W₃MoO₁₂ (space group #75), -2% (100) biaxial strain by PET-OMat-S (machine-learned potential) => strain energy Es 8.807 meV atom⁻¹, mean in-plane stress σ∥ (positive = tensile) -5.353 GPa
Cd₃ZnTe₂Se₂ (space group #38), -3.6% uniaxial strain parallel to [001] by PET-OMAD-S+D3(BJ) (machine-learned potential) => strain energy Es 2.838 meV atom⁻¹, applied uniaxial stress (σ > 0 for tension) -0.805 GPa
Pb3S2Te (space group I4/mmm), -1.5% uniaxial strain along [001] by DFT-LDA => strain energy Es 3.061 meV atom⁻¹, applied uniaxial stress (σ > 0 for tension) -2.412 GPa
titania-II, -0.8% uniaxial strain parallel to [001] by MACE-MPA-0 (machine-learned potential) => strain energy Es 0.508 meV atom⁻¹, applied uniaxial stress (σ > 0 for tension) -1.926 GPa
zinc tin nitride (space group #160), +2% (0001) biaxial strain by DFT-LDA => strain energy Es 10.49 meV atom⁻¹, mean in-plane stress σ∥ (positive = tensile) 6.321 GPa
WMoS₂Se₂ (space group #156), -3.6% biaxial (0001) strain at constant perpendicular cell length by GFN1-xTB (tight binding) => strain energy Es 30.19 meV atom⁻¹, mean in-plane stress σ∥ (positive = tensile) -7.972 GPa
Sn₃Ge₄Se₄Te₃ (space group #160), +1.6% (0001) biaxial strain by SevenNet-0 (machine-learned potential) => strain energy Es 2.923 meV atom⁻¹, mean in-plane stress σ∥ (positive = tensile) 1.024 GPa
Sr2PdO3 (space group Immm), +1.2% biaxial strain in the (001) plane by GGA-PBE => strain energy Es 2.605 meV atom⁻¹, mean in-plane stress σ∥ (positive = tensile) 2.374 GPa
Zn₂InAl₃O₈ (space group #8), -1.5% (010) biaxial strain by GGA-PBE => strain energy Es 4.424 meV atom⁻¹, mean in-plane stress σ∥ (positive = tensile) -4.379 GPa
InGaSb₂ (space group #156), -3% (101̄0) biaxial strain by DFT-LDA => strain energy Es 17.85 meV atom⁻¹, mean in-plane stress σ∥ (positive = tensile) -3.105 GPa
AgInAsCl (space group #24), +2% biaxial (001) strain at constant perpendicular cell length by GGA-PBE => strain energy Es 3.516 meV atom⁻¹, mean in-plane stress σ∥ (positive = tensile) 1.059 GPa
tetragonal CaTiO3 (space group I4/mcm), -2% uniaxial strain along [110] by r²SCAN => strain energy Es 4.525 meV atom⁻¹, applied uniaxial stress (σ > 0 for tension) -6.305 GPa
corundum-type rhodium sesquioxide, +1.5% biaxial (101̄0) strain at constant perpendicular cell length by GGA-PBEsol (remark: doubtful) => strain energy Es 7.293 meV atom⁻¹
Sn₂Pt₂S₇Se (space group #8), -1% uniaxial strain parallel to [010] by PET-OMAD-S (machine-learned potential) => strain energy Es 0.477 meV atom⁻¹, applied uniaxial stress (σ > 0 for tension) -0.664 GPa
Ti2CrN3 (space group Immm), +1.6% biaxial strain in the (001) plane by SevenNet-0 (machine-learned potential) => strain energy Es 5.067 meV atom⁻¹, mean in-plane stress σ∥ (positive = tensile) 5.560 GPa
SnSi₃ (space group #115), +2.25% uniaxial strain parallel to [110] by PET-OMat-S (machine-learned potential) => strain energy Es 3.251 meV atom⁻¹, applied uniaxial stress (σ > 0 for tension) 1.980 GPa
molybdenum phosphide (space group #187), -1.2% (0001) biaxial strain by PET-OMat-S (machine-learned potential) => strain energy Es 4.326 meV atom⁻¹, mean in-plane stress σ∥ (positive = tensile) -4.039 GPa
Sr₂HfTiO₆ (space group #38), -1.5% (100) biaxial strain by MACE-MPA-0 (machine-learned potential) => strain energy Es 5.069 meV atom⁻¹, mean in-plane stress σ∥ (positive = tensile) -4.222 GPa
double perovskite barium magnesium tungstate, +1.6% (001) biaxial strain by CHGNet 0.3.0 (machine-learned potential) => strain energy Es 2.922 meV atom⁻¹, mean in-plane stress σ∥ (positive = tensile) 2.057 GPa
H4NF (space group P63mc), +4.5% shear strain between [1-100] and [0001] by GGA-PBEsol => strain energy Es 0.331 meV atom⁻¹, σ_shear 0.220 GPa
Hf₃ZrO₈ (space group #38), -0.8% (001) biaxial strain by GGA-PBE => strain energy Es 2.784 meV atom⁻¹, mean in-plane stress σ∥ (positive = tensile) -4.599 GPa
Pt3Hg (space group Pm-3m), +1.6% biaxial strain in the (111) plane by PET-OMAD-S (machine-learned potential) => strain energy Es 5.753 meV atom⁻¹, mean in-plane stress σ∥ (positive = tensile) 3.443 GPa
Co₂Au₂In₃Al₃ (space group #6), -2.4% (001) biaxial strain by MACE-MPA-0 (machine-learned potential) => strain energy Es 10.56 meV atom⁻¹, mean in-plane stress σ∥ (positive = tensile) -3.903 GPa
CsY₂CAs (space group #99), +1% biaxial (001) strain at constant perpendicular cell length by PET-MAD-S 1.6 (machine-learned potential) => strain energy Es 2.303 meV atom⁻¹, mean in-plane stress σ∥ (positive = tensile) 1.038 GPa
Al₃P₂As (space group #44), -1% uniaxial strain parallel to [001] by GFN1-xTB (tight binding) => strain energy Es 0.408 meV atom⁻¹, applied uniaxial stress (σ > 0 for tension) -0.611 GPa
Sn₃PbO₄, ultrathin sheet, uniaxial ΔL/L0 = -1.6% along the in-plane direction orthogonal to a shortest lattice vector by PET-MAD-S 1.6 (machine-learned potential) => strain energy Es 2.573 meV atom⁻¹, 2D uniaxial stress σ (positive in tension) -1.402 N/m
Ga₆PAs₅ (space group #156), -1.2% (101̄0) biaxial strain by PET-OMAD-S+D3(BJ) (machine-learned potential) => strain energy Es 2.840 meV atom⁻¹, mean in-plane stress σ∥ (positive = tensile) -1.794 GPa
dimercury dichloride (space group #139), -1% (100) biaxial strain by DFT-LDA => strain energy Es 0.561 meV atom⁻¹, mean in-plane stress σ∥ (positive = tensile) -0.354 GPa
Cs4MnAs2Cl12 (space group R-3m), +0.75% uniaxial strain along [1-100] by PET-OMat-S+D3(BJ) (machine-learned potential) => strain energy Es 0.134 meV atom⁻¹, applied uniaxial stress (σ > 0 for tension) 0.192 GPa
B2TaNbO8 (space group I-4m2), +2% uniaxial strain along [110] by MACE-MPA-0 (machine-learned potential) => strain energy Es 2.357 meV atom⁻¹, applied uniaxial stress (σ > 0 for tension) 4.133 GPa
Sr₂OI₂ (space group #72), +0.5% (100) biaxial strain by GGA-PBE => strain energy Es 0.185 meV atom⁻¹, mean in-plane stress σ∥ (positive = tensile) 0.169 GPa
delafossite PtCoO₂, -3% uniaxial strain parallel to [112̄0] by GGA-PBEsol (remark: doubtful) => strain energy Es 8.883 meV atom⁻¹